Computed values

Q: What does ωB97X give for Ti2FeRuAl4 [P-4m2] (remark: doubtful: it includes the strain energy of another functional's geometry)?
A: The alloy formation enthalpy from the F-43m parent compounds TiRuAl2 and TiFeAl2 is 2.534 meV per atom.

Q: What does WC give for Ti4FeRu3Al8 [P-43m] (remark: doubtful: it includes the strain energy of another functional's geometry)?
A: The alloy formation enthalpy from the F-43m parent compounds TiRuAl2 and TiFeAl2 is 2.462 meV per atom.